1. clean m-HfO$_{2}$(001), surface O atom (bonded to 2 Hf, and to Zr of the adsorbate; 0.1 Å above the adsorbate-free surface's top heavy atom) beside intact adsorbed ZrCl4, coverage = 0.95/nm2: HSE06 ΔSCF on r2SCAN+rVV10 geometries (remark: its lab check passed, but had no case like this; the surface is metastable, as it has a lower form; partly dissociated, with a bond stretched by over 18%; a bond of the surface opens) core-level O 1s binding energy (from the vacuum level of the adsorbate-free surface, calibrated to one measured line) 535.56 eV, core-level O 1s binding-energy shift (relative to the substrate's own line) -0.48 eV
2. fluorinated wurtzite ZnO(10-10) (F coverage 11.9 nm⁻²), surface O atom (bonded to 2 Zn, and to Cl of the adsorbate; 1.6 Å below the adsorbate-free surface's top heavy atom) beside reacted ClF3 (split into ClF2 (on O and Zn) and F (on Zn)), coverage = 0.75/nm2: r2SCAN ΔSCF on r2SCAN+rVV10 geometries (remark: its lab check passed, but had no case like this; the surface is metastable, as it has a lower form; other products may be lower; less sure, as electrons probably drifted into a level that the hole pulls down) core-level O 1s binding energy (from the vacuum level of the adsorbate-free surface, calibrated to one measured line) 539.54 eV, core-level O 1s binding-energy shift (relative to the substrate's own line) 2.37 eV, final-state (screening) part of the O 1s shift (relative to the substrate's own line) 0.23 eV
3. hydroxylated α-cristobalite SiO$_{2}$(101) (single silanols, 4.9 OH/nm²), O atom (in Cl3HOV; bonded to H and V; donating an H bond to O) of the adsorbed product of the step O-H* + VOCl3 → O-VCl3(OH)*, coverage = 0.61/nm2: r2SCAN ΔSCF on r2SCAN+rVV10 geometries (remark: its lab check passed, but had no case like this; the product may have lower forms) core-level O 1s binding energy (from the vacuum level of the adsorbate-free surface, calibrated to one measured line) 537.70 eV, core-level O 1s binding-energy shift (relative to the substrate's own line) -0.28 eV, initial-state part of the O 1s shift (relative to the substrate's own line) 1.16 eV, final-state (screening) part of the O 1s shift (relative to the substrate's own line) -1.44 eV
4. chlorinated α-phase Al$_{2}$O$_{3}$(0001) bearing 5.1 terminal chlorine (Cl) and 5.1 bridging OH groups per nm², surface O atom (bonded to 3 Al, and to Zr of the adsorbate; 2.4 Å below the adsorbate-free surface's top heavy atom) beside the adsorbed product of the step O-H* + Zr(NMe2)4 → O-Zr(NMe2)3* + HNMe2, coverage = 0.73/nm2: HSE06 ΔSCF on r2SCAN+rVV10 geometries (remark: its lab check passed, but had no case like this; the product may have lower forms) core-level O 1s binding energy (from the vacuum level of the adsorbate-free surface, calibrated to one measured line) 538.18 eV, core-level O 1s binding-energy shift (relative to the substrate's own line) 0.10 eV
5. hydroxylated (-111) face of monoclinic-phase ZrO$_{2}$ bearing 4.5 bridging OH groups per square nanometer, surface O atom (bonded to 3 Zr, and to Mg of the adsorbate; 0.8 Å below the adsorbate-free surface's top heavy atom) beside intact adsorbed MgCp2, coverage = 0.75/nm2: PBEsol ΔSCF on r2SCAN+rVV10 geometries (remark: its lab check passed, but had no case like this; partly dissociated, with a bond stretched by over 18%; a bond of the surface opens) core-level O 1s binding energy (from the vacuum level of the adsorbate-free surface, calibrated to one measured line) 534.59 eV, core-level O 1s binding-energy shift (relative to the substrate's own line) -0.24 eV
6. OH-terminated anatase TiO$_{2}$(001) (4.7 terminal OH nm⁻²), surface O atom (bonded to H and Ti, and to Al of the adsorbate; donating an H bond to O; level with the adsorbate-free surface's top heavy atom) beside intact adsorbed AlMe3, coverage = 0.78/nm2: HSE06 ΔSCF on r2SCAN+rVV10 geometries (remark: its lab check passed, but had no case like this; the real surface's full reconstruction is left out; at best metastable, as a reacted form is lower) core-level O 1s binding energy (from the vacuum level of the adsorbate-free surface, calibrated to one measured line) 536.87 eV, core-level O 1s binding-energy shift (relative to the substrate's own line) 1.11 eV